Simulation summary

- bare TiN(100) slab, reaction Mo(PhEt)2 → Mo(PhEt)* + PhEt* (Mo(PhEt)2 = bis(ethylbenzene)molybdenum) at a full inhibitor layer of bis(dimethylamino)dimethylsilane (bound by SiMe2(NMe2)2 → SiC4H12N* + C2H6N*; 1.1 per nm²), less one molecule per cell,, slab cell with a surface area of 1.78 nm²: rev-vdW-DF2//r²SCAN+rVV10 (remark: not checked against measurements; a structure isn't fully relaxed) energy of the adsorbed products relative to the separated reactants -1.89 eV
- InGaZnO4 (R3m) with Sb on 6.25% of the Zn sites (7.7×10²⁰ cm⁻³), crystal with Ga and Zn in separate layers, periodic array of neutral dopants, at the undoped r2SCAN lattice, site symmetry m, no spin-orbit coupling: TASK on r²SCAN geometries (remark: the same calculation in HSE06 missed its lab check) electron Drude effective mass 0.448 m_0, bare plasma frequency ω_p 1.54 eV
- H⁻/GeH2(py) DEA channel (gas phase, GeH(py) as the neutral fragment), py: pyridine: r²SCAN-D4//ωB97X-D3(BJ) (remark: not checked against measurements) 0 K thermochemical threshold energy 2.00 eV
- diamond (carbon), germanium substitutional, neutral charge state: r2SCAN onsite force constant Φ_ii of the germanium atom along any direction 53.8 eV/Å²
- α-cristobalite SiO2(101) with 4.9 Q³ silanols/nm², C atom (in C8H13HfO; bonded to 3 H and C) of the adsorbed product of the step O-H* + Hf(MeCp)2Me(OMe) → O-Hf(MeCp)Me(OMe)* + MeCpH, surface coverage 0.61 nm⁻²: PBEsol ΔSCF on r²SCAN+rVV10 geometries (remark: not checked against measurements; the product may have lower forms) core-level C 1s binding-energy shift (relative to C bonded to 3 H and C in gaseous Hf(MeCp)2Me(OMe)) 0.36 eV
- an O vacancy holding two H in amorphous In-Ga-Zn oxide (In:Ga:Zn = 3:1:1), mean over sites: DD-PBE0 + transition-state theory with r²SCAN prefactors (remark: a learned potential made the glass; not checked against measurements) log10 hop frequency per second over the lowest barrier taking two H bonded to metals to one H bonded to a metal plus a hydroxyl, charge 0, 100 °C -3.5, log10 hop frequency per second over the lowest barrier taking two H bonded to metals to one H bonded to a metal plus a hydroxyl, charge 0, 250 °C 1.3, log10 hop frequency per second over the lowest barrier taking two H bonded to metals to one H bonded to a metal plus a hydroxyl, charge 0, 400 °C 4.1
- gaseous Hf(NMe2)3(OH)⁻, doublet, anion of: tris(dimethylamido)(hydroxo)hafnium: ωB97X-D3(BJ) (remark: more diffuse functions might bind the anion more; the ion is at best metastable) minimum center–ligand bond length r(Hf–N) 2.089 Å, longest Hf–N distance from the central atom to a ligand 2.099 Å, distance between Hf and O 2.011 Å, minimum bond angle θ(N–Hf–N) 98 °, largest ∠N–Hf–N 110 °, minimum bond angle θ(N–Hf–O) 98 °
- isolated La⁰–W⁰ atom pair, lowest state found, referenced to the free atoms: scalar-relativistic CCSD(T) (remark: not checked against measurements; lacks spin-orbit coupling, which matters here) two-body interaction energy at 1.8 Å separation 3.911 eV, two-body interaction energy at 2 Å separation -1.327 eV
- melt-quenched amorphous InGaZnO4 (quench rate 3 K/ps), In atom (bonded to 6 O; to 5 O without the defect; 2.67 Å from the defect) at interstitial H (charge -1; as a hydroxyl; nearest metals Ga at 2.4 Å, Zn at 2.6 Å, Ga at 2.6 Å, In at 2.7 Å and In at 2.9 Å): r2SCAN (remark: such values missed their lab check, which had only other elements; a learned potential made the glass; metals trap two of the electrons, and in HSE06 such forms are almost never as stable as charge +1; includes a lasting rearrangement of the glass) ¹¹⁵In quadrupolar coupling constant C_Q -159 MHz, EFG asymmetry parameter η 0.83
- rhombohedral aluminum trifluoride, chlorine interstitial: r2SCAN QTAIM charge of the Cl atom with the defect in the +2 charge state 0.90 e, QTAIM charge of the Cl atom with the defect in the +1 charge state 0.42 e, QTAIM charge of the Cl atom with the defect in the 0 charge state -0.08 e
- oxygen vacancy near the a-SiO2/a-InGaZnO4 interface (model 2), 5.3 Å into the amorphous SiO2 from interface 2, total charge +1, reaction: among the atoms of Si-H-Si, a step that breaks O-Si and Si-H and forms Si-Si and O-H: HISS (remark: one path at one site in one model; a more direct path may be much lower; an end point may not be fully relaxed; may include a change elsewhere in the stack; more than one step, with one saddle converged; the path dips below its start; not checked against measurements) E_TS − E_IS 3.05 eV
- dissociation step *Ru(C2H5)(CO) → *Ru(CO) + *C2H5 on the (10-15) facet of Ru: harmonic transition-state theory on r²SCAN+rVV10//rev-vdW-DF2 (remark: the same calculation in rev-vdW-DF2 missed its lab check on barriers) log10(k_f/s⁻¹) at 200 °C 8.6, log10(k_f/s⁻¹) at 300 °C 9.3, log10(k_f/s⁻¹) at 400 °C 9.8, log10 of the site-normalized backward rate constant in s⁻¹ at unit coverages, 300 °C 8.1
- F in place of O in the a-HfO2 stack between W(110) electrodes, with an added 6.2 O/nm², interface #1, 1.6 Å from the electrode's outermost atomic layer, first shell of 1 Hf and 2 W, 8.8×10¹³/cm²: HSE06 (remark: one site in one model) number of electrons donated to the metal gate by the defect, Bader partitioning 0.49, Bader charge on F -0.81 e
- In-Ga-Zn oxide (amorphous, 2:3:1 metal atomic ratio), metal with a share of the trapped electrons at an O vacancy holding one H (charge -1; with two electrons trapped on metals): r²SCAN ΔSCF (remark: not checked against measurements; a learned potential made the glass; without the cell's charged background, about 0.2 eV higher per unit of positive charge; most sites may ionize in a larger cell; most sites are probably less stable than at charge +1) Ga 2p binding energy minus its mean value in the defect-free film (averaged over 5 Ga sites) -0.79 eV, lower end of the range of Ga 2p binding-energy shifts ΔE_b at 5 Ga sites (zero at the Ga mean of the film without defects) -0.98 eV, Ga 2p core-level binding energy shift relative to the Ga average in the defect-free film (maximum over 5 sites where the atom is Ga) -0.49 eV
- SiHF2 on the Si-terminated C49-TiSi2(021) surface (a < c < b): rev-vdW-DF2 (remark: this method missed its lab check) formation energy relative to HF(g), SiH4(g) and H2(g) -3.19 eV
- amorphous In-Zn oxide (In:Zn = 1:1), Zn atom (bonded to 4 O; 3.72 Å from the defect) at interstitial H (charge -1; as a hydroxyl; nearest metals In at 2.6 Å, In at 2.7 Å, In at 2.7 Å, Zn at 2.9 Å and Zn at 3.1 Å): r2SCAN (remark: not checked against measurements; a learned potential made the glass; metals trap two of the electrons, and in HSE06 such forms are almost never as stable as charge +1; includes a lasting rearrangement of the glass; without the cell's charged background, about 0.2 eV higher per unit of positive charge; with the core hole its sign may differ) initial-state ΔBE(Zn 1s) vs. the Zn mean in the defect-free film 0.12 eV, defect-induced initial-state shift in the Zn 1s binding energy of the same atom 0.41 eV
- •N≡Ga3 center near the interface of HfO2 on GaN(0001), interface 2 (HfO2 on N-polar GaN(000-1)), 1.3 Å into the GaN: HSE06 (remark: one site in one model; shallow levels aren't counted; the defect moves or rebonds away from this site) stable defect charge at E_F − E_V = 0, with E_V that of GaN 1 e, stable defect charge state at E_F = E_C of GaN -1 e
- gas-phase dissociative electron attachment e⁻ + CH2=CHCN → C2H3⁻ + CN, parent molecule: acrylonitrile: r²SCAN-D4//ωB97X-D3(BJ) (remark: not checked against measurements) 0 K thermochemical threshold energy 5.04 eV
- amorphous In-Ga-Zn oxide (In:Ga:Zn = 5:1:3), O atom (bonded to 2 In and 2 Zn; 3.60 Å from the defect) at interstitial H (charge -1; as H on metal; nearest metals Zn at 1.7 Å, Zn at 1.8 Å, Zn at 1.9 Å, In at 3.3 Å and In at 3.3 Å): HSE06 on r²SCAN geometries (remark: such values missed their lab check; a learned potential made the glass; usually not the lowest form at this charge) ¹⁷O QCC (C_Q) -2.06 MHz
- 4H-carborundum in #186, boron interstitial, 4H polytype, charge +2, spin 1/2, about C3v symmetry, nucleus: Si with 4 C at 1.88 to 1.91 Å, 3.93 Å from the atom with the most spin, mean of 3 alike: r²SCAN on HSE06 geometries (remark: the isotropic part lacks core polarization) Fermi-contact hyperfine coupling a for silicon-29 -7.16 MHz, anisotropic ²⁹Si hyperfine constant b (A∥ = a + 2b) -0.39 MHz
- NbO(C6H4O2)(OH)2(H2O)⁻ (aq), octahedral, singlet, ligand bound by 2 phenolic O; ligand, in any protonation state: catecholate: ωB97M-V/SMD//B3LYP-D4 with 12 explicit outer waters total intrinsic atomic orbital (IAO) charge on the outer waters -0.27 e
- one Sn atom on free-standing graphene with a divacancy: r²SCAN+rVV10 (remark: this method missed its lab check; the highest hop lies on one face, not in the crossing) saddle-point energy for passing through, measured from the free-atom limit -1.80 eV, saddle-point energy for Sn permeation through the sheet, relative to bulk Sn 1.59 eV, transition-state energy for passing through the sheet, relative to an adatom on the pristine sheet -1.34 eV
- the gas-phase reaction SnF4(C2H4) → SnF4 + C2H4: r²SCAN-D4//PBE0-D3(BJ) (remark: not checked against measurements; a ligand is only loosely held) reaction enthalpy for bond cleavage at 298 K 39.2 kJ mol⁻¹
- gas-phase dissociative ionization e⁻ + HfCpBr3 → HfCpBr2 + Br⁺ + 2 e⁻: ωB97M-V//ωB97X-D3(BJ) (remark: not checked against measurements) 0 K thermochemical threshold energy 15.98 eV